First-principles data

r2SCAN + SOC predicts that V<sub>5</sub>RhIr<sub>4</sub> (P4/mmm) has a magnetic anisotropy constant of 0.39 MJ/m³, a magnetic anisotropy energy of 0.11 meV per magnetic atom, a magnetic anisotropy field of 4.1 T, a magnetic hardness parameter of 2.94 and a bound on the energy product of 11 kJ/m³.
r2SCAN+rVV10 gives ZnAl<sub>2</sub>Te<sub>2</sub>Se<sub>2</sub> (C2) a rms displacement along one axis at 298 K (Zn) of 0.120 Å, a rms displacement along one axis at 298 K (Al) of 0.105 Å, a rms displacement along one axis at 298 K (Te) of 0.103 Å and a rms displacement along one axis at 298 K (Se) of 0.105 Å.